{"formula": "Ca₂RhIrO₆", "sg": "C2/m", "xc": "DFT-r2SCAN", "magnetisation [T]": 0.00, "size of the spin polarisation at Fermi level [%]": 0.00, "lead of parallel spins over the best other order [meV per magnetic atom]": -24}
{"formula": "SrAuAl₆", "sg": "P4/mmm", "xc": "OFR2", "magnetisation [T]": 0.00, "size of the spin polarisation at Fermi level [%]": 0.00}
{"formula": "NiSO₄", "sg": "Cmcm", "xc": "r2SCAN+U", "magnetisation [T]": 0.00, "lead of parallel spins over the best other order [meV per magnetic atom]": -10}